Simulation summary

At the RPBE level, Cu substituting for Co at the Σ3 (112)[1-10] symmetric tilt grain boundary in fluorite CoSi2 (0.96 solute atoms per nm²) (remark: not checked against measurements) shows a ΔE_seg, most stable site, referenced to the like site in bulk CoSi2 (negative for binding) of -0.22 eV.